DFT results

When an O atom (neighbours Ga at 1.85 Å (which has 4 O), Ga at 1.91 Å (4 O), Zn at 2.07 Å (4 O), Zn at 2.36 Å (5 O)) in amorphous ternary oxide containing gallium and zinc in a mole ratio of 2 to 1 (defect-free, melt-quenched sample 3, broadened by 1 eV, energy scale aligned to the experimental peak of ZnO) is calculated with r²SCAN with a full core hole (remark: not checked against measurements; a learned potential made the glass), the absolute height of the 1st of 2 peaks in the oxygen K-edge absorption spectrum is 1.39 Mb and the oxygen K-edge photoabsorption cross section at peak 2 of 2 is 0.43 Mb. We ran rev-vdW-DF2 on r²SCAN+rVV10 geometries on the reaction Si-Si + HCl → Si-Cl + H-Si of one molecule with one Si-Si bond in amorphous Si$_{40}$O$_{70}$ cell representing SiOₓ at x = 1.75 (scission of a representative 2.38 Å Si–Si bond, attacked end attached to 3 O and 1 Si, leaving end to 3 O and 1 Si at 107°, 108° and 118° relative to the scissile bond) (remark: barely checked against measurements; the glass is a bond-switching model; other bonds change too; probably about 0.2 eV too low, to judge by coupled cluster on molecules) and found that its barrier height ΔE‡ relative to the infinitely separated molecule and glass is 1.59 eV and its activation energy relative to the molecule's lowest-energy state next to the bond is 1.60 eV. We ran LAK on r²SCAN geometries on an O atom (bonded to 1 In and 2 Ga; to 2 In and 2 Ga without the defect; 2.89 Å from the defect) at an O vacancy (charge 0; the missing O was bonded to 1 In and 2 Ga; nearest metals Ga at 1.7 Å, In at 1.8 Å, Ga at 2.4 Å, Ga at 3.4 Å and Ga at 3.4 Å) in amorphous ternary oxide containing indium and gallium in a mole ratio of 1 to 2 (remark: such values missed their lab check; a learned potential made the glass; it may ionize in a larger cell) and found that its ¹⁷O quadrupole coupling constant (C_Q) is -3.12 MHz. We ran PBEsol ΔSCF on HSE06 geometries on an As atom (bonded to 1 Ga at 2.45 Å, 1 Al at 2.66 Å and 1 In at 2.67 Å; 1.6 Å from the defect's centre; 0.7 Å into the In0.5Ga0.5As from the interface) at an As dangling bond (backed by one Al, one Ga and one In) with added F (charge -1; spin moment 1 μB; 0.3 Å into the In0.5Ga0.5As from the interface) in a stack of overlayer of Al$_{2}$O$_{3}$ on (001)-oriented In$_{0.5}$Ga$_{0.5}$As terminated by arsenic atoms (remark: atoms' shifts narrowly missed their lab check; one small model of the interface; the alloy is an ordered stand-in; the passivant doesn't stay bonded at the defect; the defect has rebonded away from its first site) and found that its initial-state term of ΔE$_{B}$(As 3d) relative to the same atom in the defect-free model is -0.97 eV and its final-state relaxation contribution to the As 3d BE shift vs. the same atom with no defect is -0.34 eV. We ran r²SCAN+rVV10//rev-vdW-DF2 on bromine adatom on bromine-precovered molybdenum (321) (7.2 × 10¹⁴ preadsorbed atoms/cm²) (in-plane cell area 1.11 nm²) (remark: the same calculation in rev-vdW-DF2 missed its lab check on clean surfaces) and found that its adsorption energy, with more negative values meaning stronger binding is -3.48 eV and its ΔE$_{ads}$ relative to the clean surface (positive = weaker adsorption) is 0.99 eV. When the ($\mathrm{O_{C}}$–$\mathrm{Be_{C}}$) defect complex in diamond (C) (charge +1, spin 1/2, about Cs symmetry, nucleus: O with 3 C at 1.59 to 1.61 Å and 1 Be at 1.64 Å, part of the defect, 2.73 Å from the atom with the most spin) is calculated with HSE06 hybrid DFT, the isotropic part of the ¹⁷O hyperfine tensor is 3.84 MHz, the A$_{dip}$(¹⁷O) (A∥ = A$_{iso}$ + 2A_dip) is -1.30 MHz, the e²qQ/h for ¹⁷O is 8.26 MHz, the asymmetry of the EFG tensor is 0.03, the atomic spin population (Voronoi partitioning) is 0.006 electrons and the net p-electron spin within the atom's projector augmented-wave sphere is 0.005 electrons. We ran r2SCAN meta-GGA on an O atom (neighbours Ga at 1.80 Å (which has 4 O), In at 2.08 Å (5 O), In at 2.11 Å (6 O)) in a-In–Ga–Zn–O with cation ratio In:Ga:Zn = 4:1:1 (melt-quench model no. 5, without defects) (remark: not checked against measurements; a learned potential made the glass) and found that its initial-state O 1s core-level binding energy shift relative to the O average in the defect-free film is 0.03 eV. We ran r²SCAN+rVV10//rev-vdW-DF2 on SiH$_{3}$SiH$_{2}$* on Si-terminated NbSi$_{2}$(10$\bar{1}$2) precovered by CH$_{3}$* at 7.8 nm⁻² (in-plane cell area 1.53 nm²) (remark: the same calculation in rev-vdW-DF2 missed its lab check on clean surfaces; the surface itself rearranges; the layer rearranges into a higher form than its reference, and a lower one may exist; an adsorbed state may be short-lived; may include a further rebuilding of the surface; the clean surface was searched harder than the layer) and found that its ΔE$_{ads}$ relative to the clean surface (positive = weaker adsorption) is 1.16 eV. We ran optB86b-vdW on r²SCAN geometries on Li hopping between interstitial positions in CTa$_{2}$ in P$\bar{3}$m1, #164 (remark: not checked against measurements) and found that its in-plane migration barrier, (001) plane is 2.53 eV, its upper-bound activation energy for migration in three dimensions is 3.41 eV and its solution energy at the highest saddle point, relative to bulk Li is 6.05 eV. When $\mathrm{Ni_{Ga}}$ in beta-Ga$_{2}$O$_{3}$ (octahedrally coordinated Ga site, -1 charge state, spin with 2 unpaired electrons) is calculated with HSE06 (partly with r²SCAN force constants) + T-matrix (remark: not checked against measurements; the defect's scattering is probably a little low; a charged defect's resonance can depend on the cell's size; leaves out scattering by the defect's spin or reorientation), the lowest phonon resonance frequency (sharp or broad resonance) in the scattering phase shifts is 5.1 THz. We ran PW6B95-D3(BJ)//ωB97X-D3(BJ) on the product complex of the vapor-phase ligand redistribution TaHF$_{4}$ + SiH$_{4}$ → TaH$_{2}$F$_{3}$ + SiH$_{3}$F (S = 0) (remark: not checked against measurements) and found that its enthalpy relative to the separated reactants at 298 K is 31.2 kJ mol⁻¹. We ran r²SCAN on HSE06 geometries on the ($\mathrm{Si_{C}}$–$\mathrm{Mg_{Si}}$) defect complex in 4H-CSi (4H polytype, charge +1, spin 1/2, on the hexagonal site of Si and the quasi-cubic site of C, about Cs symmetry, nucleus: Si with 3 C at 1.87 to 1.90 Å and 1 Si at 2.30 Å, 2.3 Å from the atom with the most spin) (remark: this charge is never the stable one; the isotropic part lacks core polarization) and found that its A$_{iso}$(²⁹Si) is 10.4 MHz and its axial component b of the ²⁹Si hyperfine tensor (A∥ = a + 2b) is 0.55 MHz.